{"formula": "antimonyl iodide (SbOI)", "sg": "P4/nmm", "xc": "HSE06+D3", "crystallographic density Dx [g cm⁻³]": 6.296, "average nearest-neighbor distance [angstrom]": 2.598, "cell parameter a [angstrom]": 3.852, "c-axis length [angstrom]": 9.407, "average I-site bond length (8 nearest neighbors) [angstrom]": 3.423}
{"formula": "Ag2HgSnSe2Te2", "sg": "C2", "xc": "DFT (PBEsol)", "computed band gap [eV]": 0.0}
{"formula": "Ba2RhPdSn4", "sg": "Amm2", "case": "under 3 GPa pressure", "xc": "BEEF-vdW", "cell volume per atom [Å³/atom]": 27}
{"formula": "Ti2NbCo8Al", "sg": "Fmmm", "case": "+1% (001) biaxial strain", "xc": "PET-OMAD-S (machine-learned potential)", "strain-induced change in total energy [meV atom⁻¹]": 2.246, "mean in-plane stress (negative in compression) [GPa]": 3.089}
{"formula": "CdS", "sg": "R3m", "case": "-3% uniaxial strain along [1-100]", "xc": "DFT-LDA", "CBM effective mass [m_0]": 0.12, "measured": "unstrained CdS (P63mc): electron mass 0.2 m_e (0 K)"}
{"formula": "Ba2SrCaP2O", "sg": "Cmme", "xc": "B1WC", "remark": "doubtful: it includes the strain energy of another functional's geometry", "ΔE relative to the Immm configuration [meV atom⁻¹]": -8.098}
{"formula": "LaCaPO", "sg": "R-3m", "xc": "MACE-MPA-0 (machine-learned potential)", "cell volume per atom [Å³/atom]": 23}
{"formula": "Be4CdTe5", "sg": "P3m1", "xc": "DFT (r2SCAN)", "heat of formation [eV/atom]": -0.4}
{"formula": "SnTiH6", "sg": "Fm-3m", "xc": "SevenNet-0 (machine-learned potential)", "cell volume per atom [Å³/atom]": 13}
{"formula": "Ge3Si4C5", "sg": "P3m1", "xc": "MS-B86bl", "remark": "doubtful: it includes the strain energy of another functional's geometry", "heat of formation [eV/atom]": 0.6}
{"formula": "Sn2InN", "sg": "R3m", "xc": "DFT (PBEsol)", "cell volume per atom [Å³/atom]": 20}
{"formula": "ZrNiCuSi2", "sg": "I-4m2", "xc": "DFT (PBEsol)", "cell volume per atom [Å³/atom]": 14}